Simulation summary

PET-OMat-S (machine-learned potential) predicts that the magnesium zinc oxide Mg₃ZnO₄ (Cmmm) (-0.8% uniaxial deformation along [010]) has an E_strain of 0.372 meV/atom and a uniaxial stress (tension positive) of -1.511 GPa.
PET-OMat-S (machine-learned potential) gives LiGeTaO₅ (C2/c) (under uniaxial strain of +2.4% in the [010] direction, other dimensions fixed) an E_strain of 3.848 meV/atom and a uniaxial stress (tension positive) of 3.898 GPa.
GFN1-xTB (tight binding) gives the gallium aluminum arsenide GaAlAs₂ (P3m1) (biaxial ε_∥ = -1%, (0001) plane) an E_strain of 1.955 meV/atom and an average of the two in-plane principal stresses (tension taken as positive) of -1.406 GPa.
SevenNet-0 (machine-learned potential) gives VTi₃Si₂Ge₂ (Pm) (biaxial ε_∥ = -1.2%, (010) plane) an E_strain of 1.907 meV/atom and an average of the two in-plane principal stresses (tension taken as positive) of -1.740 GPa.